Computed values

crystal	theory	remark	ΔH‡ (298 K, doublet path, vs. separated reactants) [kJ mol⁻¹]
the gas-phase abstraction TiF4 + SiH3 → TiF3 + SiH3F	ωB97M-V//ωB97X-D3(BJ)	this method missed its lab check on activation energies	23.4